Simulation summary

- a free-standing (101) film of 8 cation layers cut from non-polar orthorhombic (Pbcn) ZrO2, indexed on a 5.0 × 5.6 × 5.2 Å cell, with 2 H2O taken up on each face per 41 Å² cell: r2SCAN+rVV10 (remark: the same calculation in HSE06 missed its lab check; the Pbcn crystal isn't quite a minimum; it may have no barrier to the lower form; sensitive to the arrangement of H; only metastable; the k-mesh can miss a band edge) mean bulk-based ionization potential (IP) of the top and bottom surfaces 7.01 eV
- a free-standing (111) film of 3 cation layers cut from polar orthorhombic (Pca21) HfO2, polar axis c, 1×2 cell, with 1 × (O²⁻ added on the positive face and O²⁻ taken off on the negative face) per 90 Å² cell: r2SCAN+rVV10 (remark: the same calculation in HSE06 missed its lab check; the k-mesh can miss a band edge) ionisation energy I from bulk E$_v$ at the surface with positive bound charge 7.49 eV, bulk-referenced ionization potential of the negatively polarized surface 7.28 eV
- unsupported (001) nanosheet comprising 2 cationic layers of orthorhombic Pca21-Hf$_{0.5}$Zr$_{0.5}$O$_2$, spontaneous polarization along c, Hf/Zr/Hf/Zr plane sequence, 2 H$_2$O/26 Å² adsorbed on each face, 1 H⁺/26 Å² shifted from the + face to the − face: HSE06 on r2SCAN+rVV10 geometries (remark: this method missed its lab check; sensitive to the arrangement of H; the k-mesh can miss a band edge) ionisation energy I from bulk E$_v$ at the surface with positive bound charge 6.81 eV, bulk-referenced ionization potential of the negatively polarized surface 6.95 eV